Simulation summary

| Crystal | Case | Functional | Remark | d(Ge–Ge) [angstrom] | d_min(Ge_surf–O_ads) [angstrom] | Maximum Ge–O bond distance to the adsorbate [angstrom] |
|---|---|---|---|---|---|---|
| Ge(100)-2×1 surface saturated with H–Ge–Ge–OH dimers, all oriented the same way within a row | surface Ge atom (bonded to 2 Ge, and to 2 O of the adsorbate; 1.6 Å below the adsorbate-free surface's top heavy atom) beside reacted RuO4 (turned into HO4Ru (with H from the slab, on Ge)), surface coverage 0.78 nm⁻² | r2SCAN+rVV10 | other products may be lower | 2.45 | 1.77 | 1.87 |